Calculated properties

With RPBE ΔSCF on r2SCAN+rVV10 geometries, we obtain for a surface Mo atom (bonded to 10 Mo, and to Co of the adsorbate; level with the adsorbate-free surface's top heavy atom; one of 4 alike) beside the adsorbed product of the step CoCp2 → Co(C5H5)* + C5H5* on bare Mo(110) (coverage 0.89 per nm²) (remark: its lab check passed, but had no case like this; the product may have lower forms) a BE(Mo 3d5/2) relative to the Fermi edge with single-line experimental calibration of 227.71 eV and a Mo 3d5/2 binding energy shift relative to the substrate peak of -0.18 eV.